First-principles data

When the reaction O-H* + Ru(dmbd)(CO)3 → O-Ru(CO)3(dmbd·H)* (Ru(dmbd)(CO)3 = tricarbonyl(2,3-dimethylbutadiene)ruthenium) on (-111) facet of monoclinic HfO2 bearing 2.3 terminal and 2.3 bridging hydroxyl (OH) groups per square nanometer (1.31 nm² cell, gas at 10 Pa) is calculated with transition-state theory on ωB97M-V//r²SCAN+rVV10 (remark: r2SCAN+rVV10 missed its lab check on sticking probabilities; a lower path may exist; with estimated vibrations), the log10(k/s⁻¹) from the adsorbed state at 250 °C is -5.4.

When the reaction Ru(dmpd)* + H2 → RuH(dmpd)* + H* (with that H on an atom that held the fragment) on methylated amorphous SiO2 (a model of SiOCH), with 2.8 Si-CH3 and 1.4 OH per nm², carrying the product of O-H* + Ru(dmpd)2 → O-Ru(dmpd)* + Hdmpd (1.45 nm² cell) is calculated with r²SCAN+rVV10 (remark: one patch of a glass that a learned potential made; the precursor's own reaction is doubtful; the slab may have a lower form), the net Bader charge of the reacting O atom at the TS is -1.44 e and the net Bader charge of the reacting Ru atom at the TS is 0.76 e.